Simulation summary

- sodium silver copper phosphide Na$_{4}$AgCuP$_{2}$ (No. 12), substitutional mercury on the copper site (Hg$_\text{Cu}$), 1 in 4: r²SCAN calculated width of the largest electronic gap close to E$_{F}$ 0.669 eV, calculated gap between the highest occupied and lowest unoccupied levels 0.000 eV